First-principles data

Rb2PtAu2 [Cmcm, #63] was studied in r2SCAN, where its crystallographic density Dx equals 8.86 g/cm3, its energy of cohesion equals 3.02 eV per atom and its DOS at EF equals 0.23 per eV per atom.
Within r2SCAN, ordered MoSb0.25As0.75 [Pm, #6] is found to have a crystallographic density Dx of 8.85 g/cm3, a formation energy with respect to competing phases of 132 meV atom⁻¹, an energy of cohesion of 4.34 eV per atom and a DOS at EF of 0.50 per eV per atom.
SrLaFeTcO6 [Pc, #7] was studied in r2SCAN, where its crystallographic density Dx equals 6.43 g/cm3 and its energy of cohesion equals 5.97 eV per atom.
Within r2SCAN, MgS2 [Pbca, #61] is found to have a crystallographic density Dx of 2.55 g/cm3, a formation energy with respect to competing phases of 26 meV atom⁻¹ and an energy of cohesion of 3.63 eV per atom.
MoO2(OH)2 [Cmc21, #36] was studied in r2SCAN+D4, where its crystallographic density Dx equals 3.72 g/cm3. When MoO2(OH)2 (phase not stated) is measured, the density is 3.112 g/cm³.
Within PBE, Sr2Fe2N3 [C2/c, #15] is found to have a crystallographic density Dx of 4.57 g/cm3, a formation energy with respect to competing phases of -102 meV atom⁻¹, an energy of cohesion of 4.71 eV per atom and a DOS at EF of 0.06 per eV per atom.
Ca2MnOsO6 [P21/c, #14] was studied in r2SCAN, where its crystallographic density Dx equals 6.26 g/cm3, its formation energy with respect to competing phases equals 20 meV atom⁻¹, its energy of cohesion equals 5.58 eV per atom and its DOS at EF equals 0.11 per eV per atom.
Within r2SCAN+rVV10, Ac2PdTe4 [P4/mmm, #123] is found to have a crystallographic density Dx of 7.20 g/cm3, a formation energy with respect to competing phases of 116 meV atom⁻¹ and an energy of cohesion of 4.54 eV per atom.
ordered Ga0.5Al0.5Te [I4/mcm, #140] was studied in r2SCAN, where its crystallographic density Dx equals 5.04 g/cm3 and its energy of cohesion equals 3.08 eV per atom.
Sr2NbMoO6 [I4/m] was studied in r2SCAN+U, where its crystallographic density Dx equals 5.83 g/cm3 and its formation energy with respect to competing phases equals -55 meV atom⁻¹.
Within r2SCAN, IrCdGe [P4/nmm] (no spin) is found to have a crystallographic density Dx of 11.72 g/cm3, an energy of cohesion of 4.18 eV per atom and a DOS at EF of 0.391 per eV per atom.
Within r2SCAN+rVV10, Sr2SbI [P63/mmc, #194] is found to have a crystallographic density Dx of 4.44 g/cm3, a formation energy with respect to competing phases of 21 meV atom⁻¹ and an energy of cohesion of 3.60 eV per atom.